Computed values

| formula | symmetry | system | functional | remark | result |
|---|---|---|---|---|---|
| Si2N2O | Cmc21 | C on N's site next to C on N's site, charge +2, atom: C with 1 C at 1.42 Å and 2 Si at 1.75 to 1.86 Å, part of the defect | HSE06 ΔSCF on r2SCAN geometries | such values missed their lab check | core-level C 1s binding-energy shift (relative to C on N's site at charge -1) 5.80 eV |
| CH3CCH adsorbed on Al-terminated D023-ZrAl3(110) | - | - | rev-vdW-DF2 | this method missed its lab check | adsorption energy (negative if bound) -2.37 eV; formation energy (against CH4(g) and H2(g)) 2.47 eV |
| 2H-aluminium nitride | - | vanadium replacing Al, charge state -1, total spin 3/2, approximate point group C1 | DD-PBE0 on HSE06 geometries | - | net spin on all the Al atoms 0.18 electrons; net spin on all the N atoms 0.26 electrons; net spin on all the V atoms 2.56 electrons |
| monoclinic HfO2 | P21/c | C on O's site next to Ti on Hf's site, charge -1, spin 1/2, on the O site with 4 Hf at a mean 2.20 Å, about C1 symmetry, nucleus: C with 1 Ti at 1.98 Å and 3 Hf at 2.25 to 2.34 Å, part of the defect and with the most spin | HSE06 | this charge is never the stable one | isotropic ¹³C hyperfine coupling a 34.4 MHz; axial ¹³C hyperfine coupling b (A∥ = a + 2b) 56.9 MHz; net spin on the atom (in its Voronoi cell) 0.709 electrons; net s spin on the atom (in its PAW sphere) 0.017 electrons; net p spin on the atom (in its PAW sphere) 0.344 electrons |
| rutile TiO2 | P42/mnm | W on Ti's site, net spin 0 μB at charge +2 and 1 μB at charge +1 | DD-r2SCAN | depends on the cell's size | mass-weighted displacement ΔQ between the charge states (+2/+1) 2.85 amu^½ Å; largest displacement of an atom between the charge states (+2/+1) 0.13 Å |
| ordered Hf0.5Zr0.5O2 | Pc, monoclinic | Ga_Hf–La_Zr, polar orthorhombic phase, Hf and Zr in alternate (001) planes, charge -1, spin 1/2, about C1 symmetry, nucleus: Zr with 7 O at 2.05 to 2.30 Å, 2.15 Å from the atom with the most spin | DD-PBE0 on HSE06 geometries | this charge is never the stable one | quadrupole coupling eQVzz/h of ⁹¹Zr 36.2 MHz; net spin on the atom (in its Voronoi cell) -0.018 electrons |
| amorphous 5:1:6 indium-gallium-zinc oxide | - | O atom (bonded to 3 In at 2.09 to 2.23 Å), pristine, quenched model 6 | LAK on r2SCAN geometries | such values missed their lab check; a learned potential made the glass | quadrupole coupling C_Q of ¹⁷O 4.18 MHz |
| germanium (100) surface in the 2×1 reconstruction with one hydrogen atom bonded to each dimer atom | - | Ru atom (in HO3Ru; bonded to 3 O, and to 2 Ge of the surface) of reacted RuO4 (split into GeHO3Ru (with GeH from the slab, on Ge) and O (on Ge)), at a coverage of 0.78/nm² | r2SCAN on r2SCAN+rVV10 geometries | other products may be lower; less sure, as electrons probably drifted into a level that the hole pulls down | Bader charge of Ru (with the core hole, counting its charge) 0.76 e; adsorbate's gain of Bader electrons with the core hole (which overstates the charge transfer) 1.06 |
| Ar at the Σ11 (332)[1-10] symmetric tilt grain boundary in bcc Mo | - | one solute atom per 0.93 nm² | PBEsol | the same calculation in r2SCAN missed its lab check | segregation energy from a substitutional site in bulk Mo (negative if bound) (most stable site) -1.51 eV |
| hafnium diboride | P6/mmm, hexagonal | Na diffusing by the vacancy mechanism, substitutional on the Hf site, paired with V_Hf | r2SCAN | not checked against measurements; may not be converged with the cell's size | solute-vacancy binding energy (positive if they attract) -0.58 eV |
| AlI3* + CuI* → AlI4* + Cu* reaction on the θ phase of CuAl2, (101) surface, Al/Cu-terminated | - | - | RPBE//rev-vdW-DF2 | further bonds break past the saddle; the top lies below the separated reactants or products | activation barrier from the separately adsorbed reactants 0.67 eV |
| the aqueous cleavage of the Si-H bond of SiF3-H by NH2O⁻ | - | 3 further explicit waters, etchant at 1 mol/L, associative path | B3LYP-D4/C-PCM | this method missed its lab check | Gibbs energy rise at 25 °C (between the two points that set ωB97M-V's barrier) 63.2 kJ/mol |
| reaction Ir(CH2CHCH2)(CO)3(g) + 17/2 O3(g) → Ir(s) + 3 CO2(g) + 3 CO(g) + 17/2 O2(g) + 5/2 H2O(g) | - | - | ωB97M-V with measured sublimation enthalpies | this method missed its lab check | reaction enthalpy at 298 K -33.85 eV |
| GeAsSe | Pnna, orthorhombic | point defect P_i | HSE06 | a lower state may be missing; the guest may have taken a host atom's site; a charge may not be stable; this method missed its lab check | transition level above valence band (+1/0) 0.91 eV; transition level below conduction band (+1/0) 1.38 eV |
| wet-chemical oxidation of the Ge–Ge bond in the germanium model GeH2(GeH3)-GeH3 with aqueous H2O2 as the oxidant | - | concerted oxidation with 6 additional explicit waters, etchant concentration 1 mol L⁻¹ | r2SCAN-D4/SMD//B3LYP-D4 | this method missed its lab check | Gibbs energy of the reactant complex relative to the separated reactants (25 °C) 25.8 kJ/mol; Gibbs energy of the transition state relative to the separated reactants (2 Ge-O bonds form, Ge-Ge breaks and O-O breaks, 25 °C) 135.5 kJ/mol; Gibbs energy of the product complex relative to the separated reactants (25 °C) -318.7 kJ/mol |
| the reaction RuCl2(CO)3* + AlCl3* → RuCl(CO)3* + AlCl4* on Al/Ru-terminated RuAl(110) | - | - | optB88-vdW//rev-vdW-DF2 | this method puts whole depositions too far uphill | reaction energy (each species adsorbed separately) -0.23 eV |
| α-cristobalite SiO2(101) with 4.9 single silanols per nm² | - | band of the bend of OH bonded to Hf and Si (one mode per cell) at the reacting site before the step O-HfCl3* + HCOOH → O-HfCl2(O2CH)* + HCl (earlier: HfCl4 binds at O-H and loses Cl as HCl), 1.6 nm² cell | r2SCAN+rVV10 | not checked against measurements | infrared intensity (per cell, field normal to the surface) 140 km/mol |
| a shorted capacitor of polar (Pca21) Hf0.5Zr0.5O2 (001) between Ti-ended TiN(111) electrodes | - | 8 cation planes thick, ordered alloy, rock-salt TiN strained to fit the film, single domain, polarization counted from cubic fluorite, with Sn in place of all the outermost cations at its top interface | r2SCAN+rVV10 | not checked against measurements; an interface reacted; such voltages were far off in lab checks, mostly with the wrong sign | built-in voltage (top electron barrier minus bottom, at zero displacement field) 1.61 V |
| initially bare ZrN(100), after replacing 7.2 N per nm² by 2 O each | - | removal of one surface atom as Zr(g), 0.84 nm² cell | rev-vdW-DF2//r2SCAN+rVV10 | not checked against measurements; a rebuilt layer, which a real surface needn't reach; an upper bound | removal energy (at the easiest site found, with any ligands taken from the surface) 8.38 eV |
| beta-carborundum | - | point defect W_Si, q = +1, 1 unpaired spin, defect density 1e20 cm⁻³, without phonon-carrier scattering | r2SCAN + T-matrix and Boltzmann transport | this method missed its lab check on dopants that give free carriers; leaves out scattering by the defect's spin or reorientation; the force constants are rough | lattice thermal conductivity at 300 K (with only the defect's mass change) 178 W/(m K) |
| AlF3 | - | recoiling F atom, α-AlF3 structure, bonded to 2 Al, 176-atom cell at 0 K, kicked about 3° off the line of one of its bonds, towards that neighbour, 3° from pointing at a bonded neighbour, 124° from the c axis, on a line that passes 0.1 Å from the Al atom 1.8 Å ahead, one trajectory after a recoil of 56.3 eV | r2SCAN molecular dynamics | - | number of vacant Al sites left 0.00; number of vacant F sites left 1; number of atoms left out of place (interstitial, shifted or on another element's site) 1; number of atoms that took a like atom's site 1; final distance of the struck atom from its site 0.2 Å |
| amorphous In-Ga-Zn oxide (In:Ga:Zn = 1:3:6) | - | defect-free, quenched sample 8 | HSE06 ΔSCF on r2SCAN geometries | such values missed their lab check; a learned potential made the glass | change in the mean binding-energy difference O 1s less In 3d (relative to crystalline In2O3) 0.20 eV; change in the mean binding-energy difference O 1s less Ga 2p (relative to crystalline β-Ga2O3) -0.26 eV; change in the mean binding-energy difference O 1s less Zn 2p (relative to crystalline ZnO) -0.28 eV |
| the reaction Ni(CO)* → Ni* + CO* on Al-terminated NiAl(100) | - | - | harmonic transition-state theory on r2SCAN+rVV10//rev-vdW-DF2 | the same calculation in rev-vdW-DF2 missed its lab check on barriers; the barrier may be too low, as DFT didn't follow the whole path | log10 of the forward rate constant in s⁻¹ (200 °C) -0.7; log10 of the forward rate constant in s⁻¹ (300 °C) 1.7; log10 of the forward rate constant in s⁻¹ (400 °C) 3.3; log10 of the backward rate constant in s⁻¹ (300 °C, per site at unit coverages) 4.9 |
| CaF2 | Fm-3m | Y on Ca's site next to interstitial H, charge 0, C4v symmetry, atom: the defect's H, with 1 Y, 8 F and 3 Ca as neighbours | r2SCAN | - | single-atom (Einstein) wavenumber (stiffest axis, with all other atoms held) 1058 cm-1; single-atom (Einstein) wavenumber (middle axis, with all other atoms held) 997 cm-1; single-atom (Einstein) wavenumber (softest axis, with all other atoms held) 986 cm-1 |